Simulation summary

## ordered Hf1.5Zr0.5O3 (Cmm2), (0 1 1) face
r2SCAN meta-GGA results
surface energy σ: 1.90 J/m²

## Rb5Gd2Sc3O10 (Cmcm)
r2SCAN+rVV10 results
crystallographic density Dx: 5.52 g/cc
formation energy with respect to competing phases: 20 meV atom⁻¹
cohesive energy of the solid: 5.65 eV/atom

## KLuO2 (R-3m)
r2SCAN meta-GGA results
volume per atom: 15.2 Å³/atom

## NbN (P4/nmm)
r2SCAN meta-GGA results
crystallographic density Dx: 8.27 g/cc
formation energy with respect to competing phases: 175 meV atom⁻¹
cohesive energy of the solid: 6.77 eV/atom
density of states at the Fermi energy: 0.42 per eV per atom
experiment: NbN (B1 (NaCl), Fm-3m): density = 8.43 g/cm³; NbN (NaCl type, Fm-3m): cohesive energy = 7.405 eV per atom

## ordered InSb0.25As0.75 (P21/m)
r2SCAN+rVV10 results
formation energy with respect to competing phases: 79 meV atom⁻¹

## Hf4ZnGa11 (P4mm), (1 1 4) face
r2SCAN meta-GGA results
surface energy σ: 1.22 J/m²

## WSiO5 (C2/c)
HSE06 hybrid DFT results
calculated smallest direct gap: 3.88 eV

## HfS2 (Pnma)
r2SCAN+rVV10 results
average surface energy of the equilibrium crystal shape: 0.49 J/m²
relative area of the most exposed facet family in the Wulff construction: 53 %
Wulff shape flatness: 2.7
elongation of the equilibrium morphology: 1.22
equilibrium morphology sphericity: 0.76
energy of formation of a 5 nm nanocrystal: -1.685 eV/atom

## Pb6Zr15N10 (P-3m1)
r2SCAN, harmonic results
softest optical mode frequency at the Γ point (r2SCAN, negative for an unstable mode): 7 cm⁻¹
largest vibrational wavenumber at the Brillouin-zone centre (r2SCAN, LO shift omitted): 491 cm⁻¹
softest cell-doubling zone-boundary phonon in r2SCAN (imaginary frequencies given as negative): -5 cm⁻¹
highest phonon frequency calculated with r2SCAN: 497 cm⁻¹

## BaFe8CoSi4 (I4/mcm)
r2SCAN meta-GGA results
remark: the magnetic order is undecided
maximum magnetic moment on an individual atom: 2.79 μB
μ0M: 1.34 T
absolute spin polarisation at the Fermi level: 33 %
energy change from FM to the most stable non-FM ordering: 3 meV per magnetic atom

## Y2AlIrMo2O12 (P21)
r2SCAN meta-GGA results
rigidity modulus: 90 GPa
Young's modulus E: 233 GPa

## BaPa2P4 (I-42d)
DFT (PBEsol) results
B0: 95 GPa

## ordered In1.5Ga0.5O3 (Ia-3)
r2SCAN+rVV10 results
rigidity modulus: 72 GPa
Young's modulus E: 191 GPa

## SrPb2Cd2S3F4 (C2), (1 0 2) face
r2SCAN meta-GGA results
surface energy σ: 0.45 J/m²

## spinel Cd2SiO4
r2SCAN meta-GGA results
calculated band gap: 1.84 eV

## CoAl (P213)
r2SCAN meta-GGA results
volume per atom: 12.0 Å³/atom

## Na2AcNiAl21O35 (P-1)
r2SCAN meta-GGA results
volume per atom: 10.2 Å³/atom

## Zr5Pd6Sn6Sb3 (P2221)
DFT (PBEsol) results
magnetic moment per atom: 0.00 Bohr magnetons per atom

## Ta3Ni4Pt2 (I4/mmm), neutral missing nickel atom (VNi)
r2SCAN meta-GGA results
change in total supercell magnetisation on introducing a vacancy: 0.00 μB

## FeVO3 (R-3)
r2SCAN+U results
crystallographic density Dx: 5.07 g/cc

## Pt5Ge2 (C2/c), (1 0 0) face
r2SCAN meta-GGA results
adsorption energy E_ads of O at the r2SCAN level: 1.32 eV
r²SCAN adsorption energy of OH: -0.02 eV
r²SCAN adsorption energy difference ΔE_O − ΔE_OH: 1.34 eV

## HfTi2Ni2 (C2/m), (1 1 1) face, NM calculation
r2SCAN meta-GGA results
remark: perhaps lowered by a distortion
surface energy σ: 1.99 J/m²

## La4Ni17Ru3 (P-62m)
r2SCAN meta-GGA results
E_form: -0.17 eV/atom

## ZrTe2O8 (P2)
evGW0 results
calculated band gap: 5.30 eV